Simulation summary

* ordered Na0.5Li0.5Cl [R-3m], (11-20) facet, film thickness 5.6 Å: PBE+D3(BJ) (remark: doubtful: it includes the strain energy of another functional's geometry) surface energy 0.53 J/m2
* TiCrC2 [R-3m], (11-20) surface, 5.9 Å film: PBE (remark: doubtful: it includes the strain energy of another functional's geometry) surface energy 2.75 J/m2
* Fe2P-type Pd2Si, (10-10) facet, film thickness 22.4 Å: PBEsol surface energy 1.71 J/m2
* Mo1 Ti1 [P21/m], (001) facet, film thickness 5.1 Å: EAM (force field) surface energy 1.68 J/m2
* osbornite (TiN), (001) facet, film thickness 14.9 Å: PBE surface energy 1.24 J/m2
* N3 Ti2 Zr1 [Immm], (001) facet, film thickness 9.3 Å: PBE surface energy 2.69 J/m2
* rock-salt InN [Fm-3m], (001) facet, film thickness 13.9 Å: PBE (remark: doubtful: it includes the strain energy of another functional's geometry) surface energy 0.70 J/m2
* orthorhombic BaH2, (010) facet, film thickness 6.2 Å: r²SCAN surface energy 0.53 J/m2